Simulation summary

TiNbCu₆ (space group No. 123) by DFT (PBEsol) -> bulk modulus 172 GPa
zinc-blende GaSb (space group F-43m), +2.4% biaxial strain in the (111) plane by DFT (r2SCAN) -> energy relative to the unstrained cell 11.79 meV/atom, mean in-plane stress, positive in tension 2.678 GPa